Computed values

When Ru solute in NiSi (space group No. 62) (Δμi ≤ 0 and vacancy E_f ≥ 0 as the only bounds on the rich limits, no limits from other compounds) is calculated with r²SCAN (remark: this method missed its lab check), the equilibrium Ea for Ni-vacancy-assisted diffusion from the ground-state site, Ni-rich is 4.93 eV and the equilibrium Ea for Ni-vacancy-assisted diffusion from the ground-state site, Si-rich is 3.98 eV. We ran PBEsol on r²SCAN geometries on Mg solute in NiAl (space group No. 221) (Δμi ≤ 0 and vacancy E_f ≥ 0 as the only bounds on the rich limits, no limits from other compounds) (remark: the same calculation in r2SCAN missed its lab check; this route is in doubt) and found that its equilibrium Ea for Ni-vacancy-assisted diffusion from the ground-state site, Ni-rich is 6.20 eV, its equilibrium Ea for Al-vacancy-assisted diffusion from the ground-state site, Ni-rich is 2.83 eV, its equilibrium Ea for Ni-vacancy-assisted diffusion from the ground-state site, Al-rich is 2.85 eV and its equilibrium Ea for Al-vacancy-assisted diffusion from the ground-state site, Al-rich is 3.95 eV.